amorphous SiO2 with 4.1 OH per nm², etch step (*O)SiF3 + H2O(g) + H2O(g) → *OH + H2O(g) + SiF3(OH)(g) (H2O breaking the last Si-O back bond, with a second H2O as the proton's relay; once the site has reacted with 2 HF), at the Si that starts bonded to F at 1.56, F at 1.57, F at 1.57 and O at 1.60 Å, whose 1.60 Å bond breaks, 1.45 nm² cell by HSE06-D3(BJ)//r²SCAN+rVV10 with a ωB97M-V cluster correction (remark: not checked against measurements; one patch of a glass that a learned potential made; one site of one small amorphous model; the surface is metastable, as it has a lower form) → co-adsorption energy of both molecules before reaction (negative if bound) -1.21 eV, reaction energy (from the separated reactants to the separated products) 0.16 eV, reaction energy (from the separated reactants to the adsorbed products, before desorption) -0.73 eV, desorption energy of both gaseous products 0.89 eV
Si(100)-(2×1):H with one H on each dimer atom, etch step (*Ge)2(*GeH)SiF + HF(g) + H2O(g) → (*Ge)2SiF2 + *GeH2 + H2O(g) (HF breaking the Si-Ge dimer bond, with H2O as the proton's relay; Ge in place of three of the site's Si neighbours), periodic surface cell, 1.18 nm² in area by ωB97M-V//r²SCAN+rVV10 (remark: not checked against measurements) → co-adsorption energy of both molecules before reaction (negative if bound) -0.76 eV, reaction energy (from the separated reactants to the separated products) -1.48 eV, reaction energy (from the separated reactants to the adsorbed products, before desorption) -1.72 eV, desorption energy of the gaseous product 0.24 eV
(0001) surface of β-Si3N4 covered by 6.0 NH2 and 6.0 NH per nm², reaction N-AlMe2* + NH3 + NH3 → N-AlMe(NH2)* + CH4 + NH3 (co-reactant's ligand exchange; following N-H* + AlMe3 → N-AlMe2* + CH4; the grafted Al is bonded to one N and two NH2 of the surface), slab model with a 1.50 nm² lateral cell by r²SCAN+rVV10 (remark: not checked against measurements) → co-adsorption energy of both molecules before reaction (negative if bound) -0.76 eV, reaction energy (from the separated reactants to the separated products, at the best site found) -1.29 eV